Crystal  Symmetry  Functional  Result
Ti6Fe5Ni  Cmmm  r²SCAN  closest Ti–Fe contact distance 2.55 Å; closest Ti–Ni contact distance 2.60 Å
cubic H$_7$LaMnNi$_4$  #216  r²SCAN  closest Ni–H contact distance 1.63 Å; closest Mn–H contact distance 1.92 Å; closest La–H contact distance 2.69 Å